Computed values

| Formula | Space group | Case | Functional | Remark | Effective mass of electrons [m_0] |
|---|---|---|---|---|---|
| Ga2BPAs2 | Imm2, #44 | (001)-plane biaxial strain: +3%, cell clamped out of plane | r²SCAN+D3(BJ) | - | 0.29 |
| Rb4RuO4 | C2/m, #12 | constrained to the Cs4RuO4 lattice | PBEsol | doubtful: the gap is so narrow that the bands may be inverted | 4.88 |
| MgGa2Te4 | Ama2, #40 | - | AM05 | doubtful: the gap is so narrow that the bands may be inverted | 0.11 |
| Sc2SSeTe | Pm, #6 | - | MVS | - | 0.46 |